FeCoPt2Ni3 (space group P2/m) / DFT-PBEsol / mean bond length at the Co site for 12-fold coordination: 2.581 Å / mean bond length at the Fe site for 12-fold coordination: 2.581 Å
In4AlP2Sb3 (space group C2), (100) surface, 14.6 Å film / DFT-r2SCAN / surface energy γ: 0.73 J/m2
hexagonal Al6 Cu3 Sr2 (space group #189), (101̄0)-oriented surface, 20.1 Å thick film / DFT-r2SCAN / workfunction: 2.94 eV
rhombohedral Al1 B6 N4 P3 (space group #160), silicon dopant on a phosphorus site (Si_{P}) (site 2 of 3), 11.1% Si doping / DFT-r2SCAN / lattice parameter a: 2.941 Å / unit cell dimension c: 51.06 Å / doped-site bond distance d_avg, averaged over the 4 nearest neighbours: 1.943 Å / volumetric strain based on volume per atom: 0.192 %
monoclinic Br2 Cl1 H1 K4 (space group #10) / DFT-PBEsol / calculated maximum gap around the Fermi energy: 3.759 eV / calculated ε(lowest unoccupied) − ε(highest occupied): 3.759 eV
Pt1 S2 Se4 Ta2, phosphorus dopant on a selenium site (P_{Se}) (3-fold site) in a sheet, 25% P doping / DFT-PBEsol / electronic density of states near the Fermi level (within about 0.4 eV): 0.365 states/eV per atom
tetragonal Mn2 Si1 W1 (space group #123), aluminum dopant on a silicon site (Al_{Si}), 1 out of 8 / DFT (LDA) (remark: doubtful: it includes the strain energy of another functional's geometry) / energy of substitution: 0.36 eV
orthorhombic Rh3 Sb4 Sr2 (space group #69), (001)-oriented surface, 19.9 Å thick film / HSEsol / workfunction: 3.66 eV
monoclinic As2 In5 Sb3 (space group #8) / PET-MAD-S 1.6+D3(BJ) (machine-learned potential) / atomic volume: 31.7 Å3/atom
tetragonal Cd1 Hg1 Se2 (space group #122), neutral cadmium self-interstitial (Cdᵢ), 32-atom simulation cell / vdW-DF / calculated ε(lowest unoccupied) − ε(highest occupied): 0.000 eV
MgAlFe2Ni4C2 (space group I4/mmm) / DFT-HSE06 (remark: doubtful: a missing or small moment may come from starting with too little spin, or none) / formation enthalpy: 0.09 eV/atom
monoclinic Mo1 Re1 Se6 Ta1 (space group #8), two-dimensional (2D) nanosheet, 2-layer-thick film / BEEF-vdW / cleavage energy Ecl: 0.23 J/m2
tetragonal Al1 In1 La4 O1 (space group #107) / DFT-r2SCAN / electronic density of states near the Fermi level (within about 0.4 eV): 0.745 states/eV per atom / modulus of rigidity (Hill average): 24.74 GPa / VRH-averaged elastic modulus E: 64.31 GPa / enthalpy of mixing ΔH_mix from the I4/mmm end members La₄Al₂O and La₄In₂O: -5.207 meV/atom / Poisson's ratio (Voigt–Reuss–Hill average): 0.300 / polycrystalline P-wave velocity: 3.904 km/s
trigonal Cd1 Hg1 Mg2 Te4 (space group #156), (112̄0)-oriented surface, 6.9 Å thick film / DFT-HSE06 / conduction band minimum below the vacuum level: 3.38 eV
AlIn3N4 (space group Amm2) / PET-MAD-S 1.6 (machine-learned potential) / modulus of rigidity (Hill average): 59.57 GPa / VRH-averaged elastic modulus E: 156.9 GPa / enthalpy of mixing ΔH_mix from the P42/mnm end members AlN and InN: 58.63 meV/atom / Poisson's ratio (Voigt–Reuss–Hill average): 0.317 / empirical-model Hv: 8.995 GPa / polycrystalline P-wave velocity: 6.070 km/s
tetragonal Ca2 In1 Zn2 (space group #127), silver dopant on an indium site (Ag_{In}), 1 out of 6 / DFT-HSE06 (remark: doubtful: it includes the strain energy of another functional's geometry) / energy of substitution: 0.63 eV
monoclinic Al4 Ni2 Ti1 Zn1 (space group #12), tungsten dopant on a titanium site (W_{Ti}), 1 out of 4 / SG4 / electronic density of states near the Fermi level (within about 0.4 eV): 0.347 states/eV per atom
monoclinic Ag1 Sb1 Te2 (space group #12) / revTPSS (remark: doubtful: it includes the strain energy of another functional's geometry) / formation enthalpy: -0.05 eV/atom; vs observed: Ag1 Sb1 Te2 (Fm-3m): formation enthalpy = -44.5 kJ/mol (298 K, EMF)
tetragonal Co3 Ni1 Pd2 Pt2 (space group #115), copper dopant on a palladium site (Cu_{Pd}), 1 out of 8 / DFT-r2SCAN / unit cell dimension c: 7.295 Å / doped-site bond distance d_avg, averaged over the 12 nearest neighbours: 2.614 Å / volumetric strain based on volume per atom: -0.480 %
hexagonal Ag3 Ca1 Ga2 (space group #191), neutral gallium vacancy (V_{Ga}), 36-atom simulation cell / optB88-vdW / electronic density of states near the Fermi level (within about 0.4 eV): 0.402 states/eV per atom
tetragonal Fe3 Ni5 Pt2 (space group #123) / DFT-PBEsol / magnetic moment: 1.15 Bohr magnetons per atom
orthorhombic Ag1 S4 V2 (space group #44) / DFT-r2SCAN / reflectivity at 589 nm: 47.20 % / refractive index at a wavelength of 589 nm: 3.323 / optical constant k at λ = 589 nm: 2.547 / refractive index at a wavelength of 193 nm: 1.342 / optical constant k at λ = 193 nm: 1.711
monoclinic Ag2 Cr2 Mn1 S6 (space group #12), (010)-oriented surface, 15.4 Å thick film / DFT (LDA) / IP: 5.11 eV
Pt1 Se4 V1, phosphorus dopant on a selenium site (P_{Se}) (site 3 of 4) in a sheet, 6.25% P doping / DFT (LDA) (remark: doubtful) / IP: 5.06 eV